Computed values

At the PBE+D3(BJ) level, the vanadium platinum sulfide VPt3S8 (space group P2/m) (on the lattice of VPt3Se8) shows an average distance from each atom to its closest neighbor of 2.432 Å and a mean S-site bond distance (CN = 3) of 2.437 Å.
According to PBEsol, the scandium gallium boride ScGa3B3 (space group R3m) (on the lattice of GdGa3B3) has an average distance from each atom to its closest neighbor of 1.927 Å and a mean Sc-site bond distance (CN = 3) of 2.428 Å.